Crystal  Symmetry  Case  Method  Result  experiment
theta-alumina  -  (100) surface, slab thickness = 5.7 Å  DFT (PBEsol)  electron affinity 2.75 eV  Al2O3 (phase not stated): electron affinity = 1.92 eV
hexagonal ordered W0.5Mo0.5Se2  P-6m2  point defect Cl_Se (next to 3 Mo), 1/16 substitution  rVV10  lattice constant a 3.341 Å; lattice constant c 13.14 Å; mean distance from the doped site to its 3 nearest neighbours 2.552 Å; change in volume per atom -0.810 %  -
Si5Ge3Sn2  R3m  -  PET-OMAD-S (machine-learned potential)  shear modulus (Hill average) 35.10 GPa; Young's modulus (Hill average) 89.58 GPa; elastic constant C11 118.4 GPa; elastic constant C12 42.60 GPa; elastic constant C13 36.65 GPa; elastic constant C33 131.6 GPa  -
GaAlInP2As  Cm  -  PBE+D3(BJ)  theoretical band gap 0.98 eV  -
trigonal ordered K0.5Li0.5NbSe2  P-3m1  (11-20) surface, slab thickness = 3.5 Å  DFT (PBEsol)  mean distance to the nearest neighbour 2.616 Å; distance between the film's outermost nuclei 2.936 Å; shortest distance between two atoms 2.526 Å  -
orthorhombic ordered PtGe0.5Si0.5  Pmc2_1  -  DFT (PBE)  density of states within about 0.2 eV of the Fermi level 0.226 states/eV per atom  -
rhombohedral TlYS2  R-3m  point defect Cu_i (q = 0), 28-atom supercell  r2SCAN meta-GGA  largest shift of a host atom 0.590 Å  -
rhombohedral LiAgF2  R-3m  (10-10) surface, slab thickness = 5.1 Å  DFT (PBEsol)  surface energy 0.41 J/m²  -